r²SCAN gives iron mononitride (space group F-43m) a heat of formation of -0.15 eV/atom. optB88-vdW gives 1T-titanium(IV) telluride a heat of formation of -0.72 eV/atom. As measured, it has a formation enthalpy of -50.9 kcal/mol. HSEsol predicts that Mg8Sn8Sb15Se (space group C2) has a heat of formation of -0.20 eV/atom. r²SCAN gives Nd2InTe (space group Cmcm) a heat of formation of -1.20 eV/atom. PBE0 predicts that Ba3SrLa8F32 (space group Cm) (NSP calculation) has a heat of formation of -4.27 eV/atom. r²SCAN gives Hf3Zr2N4 (space group C2/m) a heat of formation of -1.75 eV/atom. r²SCAN gives Ti3PbC2 (space group P63/mmc) (no spin) a heat of formation of -0.81 eV/atom. r²SCAN gives Zn4CoSn3P16O48 (space group P1) a heat of formation of -2.12 eV/atom.